First-principles data

| Compound | Space group | Case | Functional | Distance of the Te vacancy's deepest level from a band edge, by DD-RSH-CAM [eV] | Defect's donor level by DD-RSH-CAM, below the conduction-band bottom [eV] |
|---|---|---|---|---|---|
| InSiTe3 | P-31m | Te vacancy | the study of a defect in DD-RSH-CAM (with r²SCAN+rVV10's lattice and size correction) | 0.37 | 0.69 |